Computed values

| compound | space group | method | result | experimental value |
|---|---|---|---|---|
| BaSO4 | I41/amd | DFT-r2SCAN | distance to the convex hull 38 meV atom⁻¹; cohesive energy (E_coh) 5.14 eV per atom; crystal density 4.48 g/cm^3 | BaSO4 (Pnma): cohesive energy 2929 kJ/mol (298 K, enthalpy of atomisation at 298.15 K); BaSO4 (barite, Pnma): density 4.5 g/cm³ (pure) |
| tetragonal MgGa₉Al₂ | P4/mmm | DFT-r2SCAN | interband imaginary permittivity ε″ at 0.5 eV 215; interband imaginary permittivity ε″ at 0.75 eV 189; interband imaginary permittivity ε″ at 1 eV 108; interband imaginary permittivity ε″ at 1.25 eV 69; interband imaginary permittivity ε″ at 1.5 eV 36; interband imaginary permittivity ε″ at 2 eV 16 | - |